Cu on Si's site in ZrSi2 (Cmcm) (the 4c Si site whose nearest neighbor is Si at 2.60 Å) was studied in RPBE (remark: not checked against measurements), where its defect formation energy relative to the lowest-energy Cu site at the Zr-rich limit where a native defect becomes spontaneous equals 0.02 eV, its defect formation energy relative to the lowest-energy Cu site at the Si-rich limit where a native defect becomes spontaneous equals 0.64 eV and its relative formation energy of Cu (most stable site = 0) at chemical potentials midway between the two limits equals 0.02 eV.